* a single Co adatom on Cu(111) with Al in a quarter of its top layer: transition-state theory on RPBE with r2SCAN+rVV10's prefactor (remark: not checked against measurements; the added element's arrangement is assumed; only a scale, as the barrier is under 3 kT) rate per path of hopping in the easiest direction (25 °C) 1.4e+11 s⁻¹, rate per path of hopping in the easiest direction (100 °C) 2.5e+11 s⁻¹, rate per path of hopping in the easiest direction (250 °C) 4.8e+11 s⁻¹, rate per path of hopping in the easiest direction (400 °C) 6.9e+11 s⁻¹
* isolated Cu adatom on W(110) with 25% Zn in the top layer: transition-state theory on RPBE with r2SCAN+rVV10's prefactor (remark: not checked against measurements; the added element's arrangement is assumed) rate per path of hopping in the easiest direction (25 °C) 11000 s⁻¹, rate per path of hopping in the easiest direction (100 °C) 480000 s⁻¹, rate per path of hopping in the easiest direction (250 °C) 3.5e+07 s⁻¹, rate per path of hopping in the easiest direction (400 °C) 3.8e+08 s⁻¹
* one Cu atom adsorbed on two Ru monolayers grown pseudomorphically on Rh(111): transition-state theory on r2SCAN+rVV10 with PBEsol's prefactor (remark: not checked against measurements; the slab's magnetism may be an artefact; the added element's arrangement is assumed) rate per path of hopping in the easiest direction (25 °C) 2.3e+10 s⁻¹, rate per path of hopping in the easiest direction (100 °C) 5.6e+10 s⁻¹
* one adsorbed Ir atom on an Ti(0001) substrate: transition-state theory on PBEsol (remark: the same calculation in r2SCAN+rVV10 missed its lab check on barriers; the program warned about an electronic state) rate per path of hopping in the easiest direction (25 °C) 5.6e+06 s⁻¹, rate per path of hopping in the easiest direction (100 °C) 7.3e+07 s⁻¹, rate per path of hopping in the easiest direction (250 °C) 1.4e+09 s⁻¹, rate per path of hopping in the easiest direction (400 °C) 7.1e+09 s⁻¹
* a single Ru adatom on bare RuAl(110): transition-state theory on RPBE with rev-vdW-DF2's prefactor (remark: the same calculation in r2SCAN+rVV10 missed its lab check on barriers; functionals disagree on its spin) rate per path of hopping in the easiest direction (25 °C) 1.9 s⁻¹, rate per path of hopping in the easiest direction (100 °C) 510 s⁻¹, rate per path of hopping in the easiest direction (250 °C) 290000 s⁻¹, rate per path of hopping in the easiest direction (400 °C) 9.9e+06 s⁻¹
* ruthenium adatom on vanadium (110): transition-state theory on RPBE with PBEsol's prefactor (remark: the same calculation in r2SCAN+rVV10 missed its lab check on barriers; the slab's magnetism may be an artefact) rate per path of hopping in the easiest direction (25 °C) 1.3e+06 s⁻¹, rate per path of hopping in the easiest direction (100 °C) 2.1e+07 s⁻¹, rate per path of hopping in the easiest direction (250 °C) 5.4e+08 s⁻¹, rate per path of hopping in the easiest direction (400 °C) 3.2e+09 s⁻¹
* lone silicon adatom on otherwise adsorbate-free β-Mo2N(001): transition-state theory on rev-vdW-DF2 (remark: the same calculation in r2SCAN+rVV10 missed its lab check on barriers) rate per path of hopping in the easiest direction (25 °C) 3.6e-12 s⁻¹, rate per path of hopping in the easiest direction (100 °C) 2.7e-07 s⁻¹, rate per path of hopping in the easiest direction (250 °C) 0.10 s⁻¹, rate per path of hopping in the easiest direction (400 °C) 120 s⁻¹
* isolated Ru adatom on Co(0001) with 25% Mn in the top layer: transition-state theory on RPBE (remark: not checked against measurements; the program warned about an electronic state; functionals disagree on its spin; the added element's arrangement is assumed) rate per path of hopping in the easiest direction (25 °C) 4.8 s⁻¹, rate per path of hopping in the easiest direction (100 °C) 1100 s⁻¹, rate per path of hopping in the easiest direction (250 °C) 580000 s⁻¹, rate per path of hopping in the easiest direction (400 °C) 1.8e+07 s⁻¹
* a single Cu adatom on one layer of pseudomorphic Pd on Ru(0001): transition-state theory on RPBE with r2SCAN+rVV10's prefactor (remark: not checked against measurements; the added element's arrangement is assumed; only a scale, as the barrier is under 3 kT) rate per path of hopping in the easiest direction (100 °C) 1.7e+11 s⁻¹, rate per path of hopping in the easiest direction (250 °C) 3.4e+11 s⁻¹, rate per path of hopping in the easiest direction (400 °C) 5.1e+11 s⁻¹
* individual C adatom on the bare Ta-terminated (0001) face of θ-phase TaN: transition-state theory on r2SCAN+rVV10 with rev-vdW-DF2's prefactor (remark: this method missed its lab check on barriers; the slab's magnetism may be an artefact) rate per path of hopping in the easiest direction (25 °C) 87000 s⁻¹, rate per path of hopping in the easiest direction (100 °C) 3.5e+06 s⁻¹, rate per path of hopping in the easiest direction (250 °C) 2.4e+08 s⁻¹, rate per path of hopping in the easiest direction (400 °C) 2.5e+09 s⁻¹
* a single Ti adatom on one layer of pseudomorphic Ti on Ta(110): transition-state theory on r2SCAN+rVV10 with PBEsol's prefactor (remark: not checked against measurements; functionals disagree on its spin; the added element's arrangement is assumed; only a scale, as the barrier is under 3 kT) rate per path of hopping in the easiest direction (400 °C) 1.8e+11 s⁻¹
* atomic Co on a single HfS2 sheet (1T polytype, isolated adatom): transition-state theory on rev-vdW-DF2 with r2SCAN+rVV10's prefactor (remark: the same calculation in r2SCAN+rVV10 missed its lab check on barriers) rate per path of hopping in the easiest direction (25 °C) 2.2e-05 s⁻¹, rate per path of hopping in the easiest direction (100 °C) 0.068 s⁻¹, rate per path of hopping in the easiest direction (250 °C) 650 s⁻¹, rate per path of hopping in the easiest direction (400 °C) 110000 s⁻¹
* single Ni atom adsorbed on Ni(111): transition-state theory on r2SCAN+rVV10 with RPBE's prefactor (remark: this method missed its lab check on barriers) rate per path of hopping in the easiest direction (25 °C) 5.5e+10 s⁻¹
* one adsorbed Al atom on an Ir(111) substrate: transition-state theory on r2SCAN+rVV10 (remark: this method missed its lab check on barriers) rate per path of hopping in the easiest direction (25 °C) 1.5e+08 s⁻¹, rate per path of hopping in the easiest direction (100 °C) 1.2e+09 s⁻¹, rate per path of hopping in the easiest direction (250 °C) 1.3e+10 s⁻¹, rate per path of hopping in the easiest direction (400 °C) 4.8e+10 s⁻¹
* Mo self-adatom on Mo(110) with 25 at.% Cu in the outermost layer: transition-state theory on r2SCAN+rVV10 (remark: not checked against measurements; the added element's arrangement is assumed) rate per path of hopping in the easiest direction (25 °C) 0.0014 s⁻¹, rate per path of hopping in the easiest direction (100 °C) 1.5 s⁻¹, rate per path of hopping in the easiest direction (250 °C) 4600 s⁻¹, rate per path of hopping in the easiest direction (400 °C) 380000 s⁻¹
* a single Ag adatom on Pd(111): transition-state theory on r2SCAN+rVV10 with PBEsol's prefactor (remark: this method missed its lab check on barriers; the slab's magnetism may be an artefact; only a scale, as the barrier is under 3 kT) rate per path of hopping in the easiest direction (100 °C) 9.7e+10 s⁻¹, rate per path of hopping in the easiest direction (250 °C) 2.1e+11 s⁻¹, rate per path of hopping in the easiest direction (400 °C) 3.2e+11 s⁻¹
* a single Cu adatom on bare TiN(111), ending in Ti: transition-state theory on rev-vdW-DF2 (remark: the same calculation in r2SCAN+rVV10 missed its lab check on barriers; the program warned about an electronic state; only a scale, as the barrier is under 3 kT) rate per path of hopping in the easiest direction (250 °C) 1.2e+11 s⁻¹, rate per path of hopping in the easiest direction (400 °C) 2.2e+11 s⁻¹
* single Co adatom on bare CoSi2(111), ending in a Si-Co-Si trilayer: transition-state theory on RPBE with r2SCAN+rVV10's prefactor (remark: the same calculation in r2SCAN+rVV10 missed its lab check on barriers) rate per path of hopping in the easiest direction (25 °C) 6.7e-17 s⁻¹, rate per path of hopping in the easiest direction (100 °C) 4.8e-11 s⁻¹, rate per path of hopping in the easiest direction (250 °C) 0.00023 s⁻¹, rate per path of hopping in the easiest direction (400 °C) 1.2 s⁻¹
* a single Pt adatom on bare tetragonal W2N(001), of the β-Mo2N type: transition-state theory on r2SCAN+rVV10 with rev-vdW-DF2's prefactor (remark: this method missed its lab check on barriers; the slab's magnetism may be an artefact; the surface is metastable, as it has a lower form) rate per path of hopping in the easiest direction (25 °C) 5.3e-15 s⁻¹, rate per path of hopping in the easiest direction (100 °C) 1.2e-09 s⁻¹, rate per path of hopping in the easiest direction (250 °C) 0.0016 s⁻¹, rate per path of hopping in the easiest direction (400 °C) 3.8 s⁻¹
* a single Co adatom on Pt(111): transition-state theory on r2SCAN+rVV10 (remark: this method missed its lab check on barriers; only a scale, as the barrier is under 3 kT) rate per path of hopping in the easiest direction (400 °C) 5.9e+10 s⁻¹
* Mo_1 on clean MgO(100): transition-state theory on rev-vdW-DF2 with r2SCAN+rVV10's prefactor (remark: the same calculation in r2SCAN+rVV10 missed its lab check on barriers) rate per path of hopping in the easiest direction (25 °C) 3.4e+09 s⁻¹, rate per path of hopping in the easiest direction (100 °C) 1e+10 s⁻¹, rate per path of hopping in the easiest direction (250 °C) 3.6e+10 s⁻¹
* single Cu adatom on bare wurtzite ZnO(10-10): transition-state theory on r2SCAN+rVV10 (remark: this method missed its lab check on barriers; a lower route may have been missed) rate per path of hopping in the easiest direction (25 °C) 1.4e+06 s⁻¹, rate per path of hopping in the easiest direction (100 °C) 2.7e+07 s⁻¹, rate per path of hopping in the easiest direction (250 °C) 7.9e+08 s⁻¹, rate per path of hopping in the easiest direction (400 °C) 5.1e+09 s⁻¹
* Ru_1 on clean ZrN(100): transition-state theory on r2SCAN+rVV10 (remark: this method missed its lab check on barriers; the program warned about an electronic state) rate per path of hopping in the easiest direction (25 °C) 3.7e-07 s⁻¹, rate per path of hopping in the easiest direction (100 °C) 0.0022 s⁻¹, rate per path of hopping in the easiest direction (250 °C) 45 s⁻¹, rate per path of hopping in the easiest direction (400 °C) 11000 s⁻¹
* single Nb atom adsorbed on Nb(110): transition-state theory on RPBE with r2SCAN+rVV10's prefactor (remark: the same calculation in r2SCAN+rVV10 missed its lab check on barriers; functionals disagree on its spin) rate per path of hopping in the easiest direction (25 °C) 5.4e+07 s⁻¹, rate per path of hopping in the easiest direction (100 °C) 4.4e+08 s⁻¹, rate per path of hopping in the easiest direction (250 °C) 4.7e+09 s⁻¹, rate per path of hopping in the easiest direction (400 °C) 1.8e+10 s⁻¹
* one adsorbed Ru atom on an Ag(100) substrate: transition-state theory on RPBE with r2SCAN+rVV10's prefactor (remark: the same calculation in r2SCAN+rVV10 missed its lab check on barriers) rate per path of hopping in the easiest direction (25 °C) 0.85 s⁻¹, rate per path of hopping in the easiest direction (100 °C) 300 s⁻¹, rate per path of hopping in the easiest direction (250 °C) 240000 s⁻¹, rate per path of hopping in the easiest direction (400 °C) 9.9e+06 s⁻¹
* a single Cu adatom on Hf(0001): transition-state theory on r2SCAN+rVV10 with PBEsol's prefactor (remark: this method missed its lab check on barriers; the slab's magnetism may be an artefact) rate per path of hopping in the easiest direction (25 °C) 2.7e+10 s⁻¹, rate per path of hopping in the easiest direction (100 °C) 6.3e+10 s⁻¹